Q: What does DFT-HSE06 give for CaHoCuSe2S in Cmcm (remark: 4f levels left out)?
A: The theoretical bandgap is 1.84 eV.

Q: What does r²SCAN+U give for RaMn2Am2O7 in I4/mmm?
A: The E_f is -2.71 eV atom⁻¹.

Q: What does DFT-HSE06 give for RbLiMgPo2 in I-4m2?
A: The theoretical direct band gap is 2.09 eV, the theoretical SOC-corrected band gap is 1.38 eV and the theoretical Eg^dir (with SOC) is 1.38 eV.

Q: What does DFT-r2SCAN give for xenotime terbium orthophosphate?
A: The average Bader volume per Tb atom is 13.0 Å³, the average Bader volume per P atom is 2.7 Å³ and the average Bader volume per O atom is 14.2 Å³.

Q: What does DFT-HSE06 give for CrN6H18I7 in C2/m?
A: The theoretical direct band gap is 2.36 eV and the theoretical SOC-corrected band gap is 2.18 eV.

Task: estimate the DFT-HSE06 result for NiPtS4 in C2/m.
Answer: theoretical SOC-corrected band gap 0.00 eV

Task: estimate the DFT-r2SCAN result for Ca2PaIr2 in C2/c.
Answer: plasma frequency 1.93 eV, rms electron group velocity at EF 2.82 ×10⁵ m/s, electrical resistivity times electron MFP 39.7 ×10⁻¹⁶ Ω m², smallest intraband plasma frequency 1.62 eV, highest plasma frequency ωp in any direction 2.37 eV and electrical resistivity times electron mean free path (ρ·λ) for transport along the best axis 28.0 ×10⁻¹⁶ Ω m²

Task: estimate the DFT-r2SCAN result for yttrium scandate (YScO3) in P63cm.
Answer: incompressibility 162 GPa

Task: estimate the r²SCAN+U result for K2Ni3PdF12 in R-3m.
Answer: minimum palladium–fluorine bond distance d_min 1.92 Å, minimum nickel–fluorine bond distance d_min 1.96 Å and minimum potassium–fluorine bond distance d_min 2.77 Å

Task: estimate the DFT-r2SCAN result for Nb4MoS8 in P63/mmc.
Answer: stiffness matrix element C11 211 GPa, stiffness matrix element C12 60.6 GPa, stiffness matrix element C13 42.4 GPa, stiffness matrix element C33 149 GPa and stiffness matrix element C44 61.9 GPa

Q: What does DFT-r2SCAN give for Y5Ru2Sn in I4/mcm?
A: The hydrostatic bulk modulus is 62.1 GPa.

Q: What does DFT-r2SCAN give for CaAg4Au4 in I4/mmm?
A: The real part ε1 of the complex permittivity for 633 nm light is -14 and the imaginary part of the relative permittivity at 633 nm is 10.

Task: estimate the DFT-r2SCAN result for Nb2FePdSn2 in I-42d.
Answer: conduction-band effective mass parallel to the ab plane 0.94 m_0 and me* along c 1.4 m_0

Task: estimate the DFT-r2SCAN result for Sr3Sc2(SeO3)6 in R-3c.
Answer: basal-plane hole effective mass 23 m_0 and hole effective mass along c 27 m_0

Task: estimate the r²SCAN+rVV10 result for BaCaTe2 in C2/m.
Answer: rate of change of the band gap with pressure -74.2 meV/GPa, theoretical band-gap deformation potential dE_g/d ln V 2.63 eV, theoretical hydrostatic deformation potential of the lowest direct gap (dE/d ln V) 2.02 eV and hydrostatic bulk modulus 35.5 GPa

Q: What does DFT-r2SCAN give for Ir2Ga5 in C2/c?
A: The Ir 5d electron count per atom (filled states) is 8.1, the DOS-weighted average of E − EF over occupied Ir 5d states is -3.52 eV, the Ga 4s electron count per atom (filled states) is 1.1, the DOS-weighted average of E − EF over occupied Ga 4s states is -7.01 eV, the Ga 4p electron count per atom (filled states) is 2.0 and the DOS-weighted average of E − EF over occupied Ga 4p states is -4.55 eV.

Task: estimate the DFT-HSE06 result for C10H12N6O2 in P21/c.
Answer: theoretical direct band gap 4.76 eV and theoretical SOC-corrected band gap 4.36 eV

Task: estimate the DFT-r2SCAN result for Cs2PbCdF6 in Fm-3m.
Answer: Cs 5p electron count per atom (filled states) 5.9, band center ε_5p − E_VBM of occupied Cs states -6.74 eV, Pb 6s electron count per atom (filled states) 1.8, band center ε_6s − E_VBM of occupied Pb states -4.91 eV, Pb 6p electron count per atom (filled states) 0.7 and band center ε_6p − E_VBM of occupied Pb states -4.02 eV

Task: estimate the DFT-r2SCAN result for SrAu4Bi in F-43m.
Answer: plasma frequency 3.78 eV, rms electron group velocity at EF 6.07 ×10⁵ m/s and electrical resistivity times electron MFP 21.6 ×10⁻¹⁶ Ω m²

Task: estimate the r²SCAN+rVV10 result for C4H8N2O6U in C2/c.
Answer: theoretical bandgap 1.65 eV

Task: estimate the r²SCAN+U result for BaMnV2O8 in P-3.
Answer: Ba 5p electron count per atom (filled states) 5.9, band center ε_5p − E_VBM of occupied Ba states -10.00 eV, Mn 3d electron count per atom (filled states) 4.7, band center ε_3d − E_VBM of occupied Mn states -3.75 eV, V 3d electron count per atom (filled states) 2.9 and band center ε_3d − E_VBM of occupied V states -2.82 eV

Task: estimate the r²SCAN+rVV10 result for C9H14N2O2S in P-1.
Answer: atomic volume 8.9 A^3/atom

Task: estimate the DFT-r2SCAN result for AgPdRhF6 in P42nm.
Answer: electric field gradient Vzz at Ag 1.49 ×10²¹ V/m², (Vxx − Vyy)/Vzz at the Ag site 0.04, electric field gradient Vzz at Rh 4.02 ×10²¹ V/m² and (Vxx − Vyy)/Vzz at the Rh site 0.20

Q: What does r²SCAN+U give for LaTiSi2O7 in C2?
A: The m*h (26° off [101]) is 20 m_0 and the mh* (∥ b) is 38 m_0.